- Co9 Ti1 V2 (P4/mmm): DFT-r2SCAN λ_dip (reflectance) 480 nm, reflectance at the dip 62 %
- NbNiZn (Pmma): DFT-r2SCAN λ_dip (reflectance) 520 nm, reflectance at the dip 58 %